Calculations on WO3 (P21/c) (partner: Pd(001), face: (1 0 0)) with r2SCAN+rVV10 yield a work of adhesion to Pd(001) by r2SCAN+rVV10 of 0.93 J/m², a wetting ratio with Pd(001) by r2SCAN+rVV10 of 0.22 and an energy of the interface with Pd(001) by r2SCAN+rVV10 of 2.42 J/m².